Simulation summary

When SnCo₂Sb (P-6m2, hexagonal) is calculated with r²SCAN, the E_f is 0.0 eV per atom.

When zinc sulfate (Cmcm, orthorhombic) is calculated with a search for surface states (r2SCAN) (remark: may differ on a face or cut of like energy), the calculated total extent of surface states into the band gap is 0.07 eV, the calculated extent of occupied surface states into the band gap is 0.07 eV and the calculated intrusion of empty surface bands into the bulk gap is 0.00 eV.

When K3SiPo3 (C2/c) is calculated with r2SCAN+rVV10, the average volume per atom is 38 Å³ per atom.

We ran HSE06, as a correction to r2SCAN+rVV10 on the copper(II) chromate (010) surface (Cmcm, orthorhombic) and found that its ionization potential from the HSE06 hybrid functional is 9.06 eV and its EA (HSE06, most stable surface) is 6.33 eV.

When RbH₃C₄O₄Cl₄ (P-1, triclinic) is calculated with HSE06+D3, the calculated smallest direct gap is 5.84 eV, the bandgap calculated with spin–orbit coupling (SOC) is 5.78 eV, the D_calc is 2.25 g/cm³ and the energy above the convex hull of competing phases is 183 meV/atom.

We ran r²SCAN on In2TiWB4O6N4 (P312) and found that its D_calc is 3.85 g/cm³, its energy above the convex hull of competing phases is 62 meV/atom and its E_coh is 6.17 eV per atom.

We ran r²SCAN on Pb₃TlTe₄ (Pm-3m, cubic) and found that its average volume per atom is 34 Å³ per atom.

We ran r2SCAN+rVV10 on La₃BaSbTe₃ (R3m, rhombohedral) and found that its surface energy of the most stable facet and termination is 0.88 J/m².